DFT results

Crystal & Symmetry & Functional & Result \\
\hline
orthorhombic Ga$_{8}$Au$_{2}$Ni$_{3}$ & Cmmm, #65 & DFT (r2SCAN) & plasma frequency 5.58 eV; rms Fermi velocity 7.36 ×10⁵ m/s; resistivity times mean free path 12.7 ×10⁻¹⁶ Ω m²; lowest plasma frequency 5.14 eV; highest plasma frequency 5.88 eV; resistivity times mean free path along best axis 11.8 ×10⁻¹⁶ Ω m² \\
ScFe2Pd8 & C2/m & DFT (r2SCAN) & mean Bader basin volume (Sc) 9.8 Å³; mean Bader basin volume (Fe) 10.8 Å³; mean Bader basin volume (Pd) 16.5 Å³ \\
monoclinic Tl$_{3}$RbCs$_{2}$Cl$_{6}$ & C2/m, #12 & r²SCAN+rVV10 & field gradient Vzz (Cs) -2.21 ×10²¹ V/m²; field gradient's asymmetry (Cs) 0.39; quadrupole coupling size (Cs) 0.183 MHz; highest NQR line (Cs) 0.039 MHz; field gradient Vzz (Rb) -2.18 ×10²¹ V/m²; field gradient's asymmetry (Rb) 0.46 \\
orthorhombic AuYCaTe$_{3}$ & Pnma, #62 & r²SCAN+rVV10 & mean electron effective mass 0.53 m_e \\
tetragonal InPt$_{9}$Fe$_{2}$ & P4/mmm, #123 & DFT (r2SCAN) & sizes of spin moments (with spin-orbit coupling, Fe) 3.60 μB \\
rhombohedral Au$_{2}$AgRhLa$_{4}$ & R$\bar{3}$m, #166 & DFT (r2SCAN) & states at the Fermi level 0.89 per eV per atom \\
orthorhombic Pt$_{3}$Pd$_{2}$Ti$_{3}$ & Immm, #71 & DFT (r2SCAN) & shear modulus 60.6 GPa; Young's modulus 165 GPa; Poisson ratio 0.36; density 12.7 g/cm³; hydrostatic bulk modulus 198 GPa; universal anisotropy index 1.7 \\
monoclinic CsKOHI & P2$_{1}$/m, #11 & r²SCAN+rVV10 & distance to the next valence band 0.03 eV \\
hexagonal BaCmSi$_{4}$N$_{7}$ & P6$_{3}$mc, #186 & DFT (r2SCAN) & largest spin moment within a sphere 6.37 μB; best other order less best altermagnet -0.9 meV per magnetic atom \\
rhombohedral AlAuO$_{2}$ & R$\bar{3}$m, #166 & DFT (r2SCAN) & quadrupole coupling size (O) 3.42 MHz; highest NQR line (O) 1.02 MHz \\
hexagonal AuThSi & P$\bar{6}$m2, #187 & DFT (r2SCAN) & electrons per atom (filled shells, Th 6d) 2.9; band centre from the Fermi level (filled shells, Th 6d) -2.49 eV; electrons per atom (filled shells, Th 5f) 0.5; band centre from the Fermi level (filled shells, Th 5f) -2.10 eV; electrons per atom (filled shells, Au 5d) 9.4; band centre from the Fermi level (filled shells, Au 5d) -5.71 eV \\
monoclinic NpMgCa$_{2}$O$_{6}$ & P2$_{1}$/c, #14 & DFT (r2SCAN) & volume 13 Å³/atom \\